Calculated properties

compound; case; functional; remark; dissociation energy at 0 K [eV]
gas-phase dissociation Rh(iPr-amd)(C2H4)⁺ → Rh(iPr-amd) + C2H4⁺; iPr-amd: N,N'-diisopropylacetamidinato; ωB97M-V//ωB97X-D3(BJ); "not checked against measurements; a ground state's spin is unsure; spin-contaminated"; 5.68
gas-phase dissociation Cr(CO)5(CNMe)⁺ → Cr(CO)4(CNMe) + CO⁺; CNMe: methyl isocyanide; ωB97M-V//ωB97X-D3(BJ); "not checked against measurements; far from the other functionals; the double hybrid and the other functionals disagree"; 8.92
the gas-phase dissociation Sn(allyl)Cl3⁺ → Sn(allyl)Cl2⁺ (rearranged) + Cl; -; ωB97M-V//ωB97X-D3(BJ); not checked against measurements; 1.74
gas-phase dissociation YEt2(OH)⁺ (rearranged) → YEt2⁺ + OH; -; ωB97M-V//ωB97X-D3(BJ); not checked against measurements; 3.63
the gas-phase dissociation Ti(C5Me5)H3⁻ → TiH3⁻ + C5Me5; -; ωB97M-V//ωB97X-D3(BJ); not checked against measurements; 3.68
gas-phase dissociation MnCp(CO)(PH3)⁺ → Mn(CO)(PH3) + Cp⁺; -; ωB97M-V//ωB97X-D3(BJ); "not checked against measurements; a ground state's spin is unsure"; 6.38
gas-phase dissociation Pt(OH)(Me-amd)⁻ (rearranged) → Pt(OH) + Me-amd⁻; Me-amd: N,N'-dimethylacetamidinato; ωB97M-V//ωB97X-D3(BJ); not checked against measurements; 3.83
gas-phase dissociation Y(NMe2)2(OH)⁻ → Y(NMe2)(OH) + NMe2⁻; -; ωB97M-V//ωB97X-D3(BJ); not checked against measurements; 3.35
gas-phase dissociation Sb(SiMe3)Cl2⁻ → Sb(SiMe3)Cl⁻ + Cl; -; ωB97M-V//ωB97X-D3(BJ); not checked against measurements; 3.35
gas-phase dissociation V(tBu)Cl3⁻ (rearranged) → VCl3 + tBu⁻; -; ωB97M-V//ωB97X-D3(BJ); not checked against measurements; 5.04
gas-phase dissociation WCl5(NMe3)⁺ → WCl5 + NMe3⁺; -; ωB97M-V//ωB97X-D3(BJ); "not checked against measurements; far from the other functionals"; 0.64
the gas-phase dissociation In(dmae)⁺ → In + dmae⁺ (rearranged); dmae: 2-dimethylaminoethoxo; ωB97M-V//ωB97X-D3(BJ); not checked against measurements; 0.88